First-principles data

We ran r²SCAN ΔSCF on r²SCAN+rVV10 geometries on a C atom (in C10H25HfN2O; bonded to 3 H and N; C-N 1.45 Å) of the adsorbed product of the step O-Hf(NEtMe)3* + tBuOH → O-Hf(NEtMe)2(OtBu)* + HNEtMe (earlier: Hf(NEtMe)4 binds at O-H and loses NEtMe as HNEtMe) on low-cristobalite SiO2 (101) facet terminated by single silanols at 4.9/nm² (surface coverage 0.61 nm⁻²) (remark: its lab check passed, but had no case like this; the product may have lower forms) and found that its core-level C 1s binding energy (from the vacuum level of the adsorbate-free surface, calibrated to one measured line) is 290.92 eV.